DFT results

## Ni$_{2}$La$_{3}$P$_{2}$N$_{3}$ (I4/mmm, No. 139), (103) surface plane, a half-occupied layer of La termination above La and Ni
r2SCAN results
average surface stress (f$_{xx}$ + f$_{yy}$)/2 (positive in tension): 0.0 N/m

## In$_{2}$S$_{3}$ (R$\bar{3}$c, No. 167), Zn substituting for In (ZnIn)
r2SCAN with HSE06 band edges results
(3+/−) charge transition level above the VBM: 0.67 eV
(3+/−) charge transition level below the CBM: 0.72 eV

## C$_{4}$H$_{4}$CaO$_{6}$ (C2/c, No. 15), S substituting for O (SO), site (0.1, 0.46, 0.8), multiplicity 8, Wyckoff letter f
r2SCAN+rVV10 with HSE06 band edges results
(+/0) charge transition level above the VBM: 1.16 eV
donor ionization energy (+/0): 5.15 eV

## chalcopyrite BeSiN$_{2}$, N self-interstitial (N$_{i}$)
r2SCAN with HSE06 band edges results
remark: further charges may be stable
zero-phonon line energy E$_{ZPL}$ for capture of a hole by the defect with charge 0: 2.52 eV
relaxation energy E$_{rel}$ (hole capture, initial charge 0): 1.66 eV